Calculated properties

crystal & space group & theory & bulk elastic modulus [GPa] \\
\hline
Na$_3$CoO$_2$ & P4$_2$/mnm & DFT-r2SCAN & 44 \\
Sc$_8$N$_5$ & R$\bar{3}$m & DFT-r2SCAN & 123 \\
Y$_2$Ni$_3$PdSi$_4$ & P$\bar{4}$m2 & DFT-r2SCAN & 148 \\
Nb(PF$_6$)F$_4$ & P$\bar{1}$ & r2SCAN+rVV10 & 15 \\
NaSbF$_6$ & Fm$\bar{3}$m & DFT-r2SCAN & 26 \\
Cd$_3$ZnO$_4$ & Pmn2$_1$ & DFT-r2SCAN & 116 \\
Ti$_4$Ru$_5$Si & P4/mmm & DFT-r2SCAN & 241 \\
Hf$_2$IrAu$_3$ & P4mm & DFT-r2SCAN & 185 \\
Ca2NF & R-3m & DFT-r2SCAN & 75 \\
Al$_2$SnO$_4$ & Ama2 & DFT-r2SCAN & 65 \\
La$_3$Mg$_2$In & P4/mmm & DFT-r2SCAN & 35 \\
Sc4Ni2PtAu & R-3m & DFT-r2SCAN & 122 \\
PdCrF$_6$ & P$\bar{1}$ & r2SCAN+U & 50 \\
Sc$_5$Ni$_4$Zn & P4/mmm & DFT-r2SCAN & 107 \\
Ca$_3$As$_2$P & P$\bar{6}$2m & r2SCAN+rVV10 & 54 \\
Mg2Pd2Au3 & C2/m & DFT-r2SCAN & 127 \\
K4Er(P3O9)2Cl·3H2O & P63/m & DFT-r2SCAN & 28 \\
Ba$_2$Mg$_6$Al$_3$ & P$\bar{6}$2m & DFT-r2SCAN & 32 \\
Mn4Co5Zn & P4/mmm & DFT-r2SCAN & 188 \\
gamma-Li$_3$PO$_4$ & - & DFT-r2SCAN & 76 \\
Sr$_6$Rh$_2$Au & P$\bar{3}$1m & DFT-r2SCAN & 26 \\
Y$_3$RhIr$_2$InSn$_2$ & Amm2 & DFT-r2SCAN & 121 \\
Sn(SeO$_3$)$_2$ & Pa$\bar{3}$ & DFT-r2SCAN & 41 \\
Sr$_3$Pt$_8$Au & R3m & DFT-r2SCAN & 141 \\